* Ti2Pt2SSe7 (space group P3m1): HSE03 (remark: doubtful: the average over energy may be far from the value at the Fermi level itself, and can even change the other way) average DOS within approximately ±0.4 eV of the Fermi level 0.209 states/eV per atom
* VPd2 (space group Immm), (100) surface, 12.1 Å film: HISS (remark: doubtful: it includes the strain energy of another functional's geometry) surface energy 1.82 J/m²
* VPd3 (space group Pm-3m), vanadium-site Nb (Nb_V), 1 in 8: PBEsol average DOS within approximately ±0.4 eV of the Fermi level 0.942 states/eV per atom, spin polarisation near the Fermi level 78.55 %, total spin moment ms of the cell 9.486 μ_B, largest single-site spin moment (m_max) 1.470 μ_B
* LaRhCuZn (space group R3m): HSE06 (remark: doubtful: it includes the strain energy of another functional's geometry) ΔHf -0.53 eV/atom
* Ta2WMo (space group F-43m), neutral W vacancy, 32-atom cell: r2SCAN average DOS within approximately ±0.4 eV of the Fermi level 0.788 states/eV per atom
* La2FeCoCGe2 (space group Cm): HSE06 average DOS within approximately ±0.2 eV of the Fermi level 0.358 states/eV per atom
* CoFe (space group P-3m1), Mn substituting for Co (site 2 of 3), 1 in 18: r2SCAN unit-cell parameter a 4.015 Å, c-axis lattice parameter 9.841 Å, average distance from the impurity site to the 14 nearest atoms 2.639 Å, change in cell volume per atom 0.524 %
* AuAgF6 (space group P312), neutral F vacancy (V_F), 24-atom cell, from the pure elements: SevenNet-l3i5 (machine-learned potential) E_form 1.24 eV